DFT results

FeCo4Ni7 (space group P-1), (001) surface, 18.0 Å film / PBEsol / calculated bandgap energy: 0.00 eV
Y3CuZnAg (space group I4/mmm) / PET-OMAD-S (machine-learned potential) / transverse acoustic velocity vT in polycrystalline form: 2.148 km/s / θD from the mean sound velocity: 256.6 K